transition-state theory on r2SCAN+rVV10 run on methylated amorphous SiO2 with 2.8 × 10¹⁴ Si-CH3/cm² and 1.4 × 10¹⁴ OH/cm² (SiOCH model), tris(acetylacetonato)ruthenium adsorbed on a full inhibitor layer of (dimethylamino)trimethylsilane (bound by SiMe3(NMe2) + H* → SiC3H9* + C2H7N; 0.7 per nm²), surface cell area 1.45 nm², p = 10 Pa (remark: not checked against measurements; crowded by its periodic images; one patch of a glass that a learned potential made; the slab may have a lower form; with estimated vibrations) finished: log10 of the equilibrium site occupancy (fraction of sites) by the intact molecule at 250 °C, neglecting reactions = -5.6